Computed values

We ran r²SCANh on a neutral missing nitrogen atom in orthorhombic N$_{6}$Sr [No. 70] and found that its change of the net moment by a vacancy is 1 μB.